Computed values

BiTeO (I4/mmm), on the lattice of BiSeO / BEEF-vdW / density of states within about 0.2 eV of the Fermi level 0.084 states/eV per atom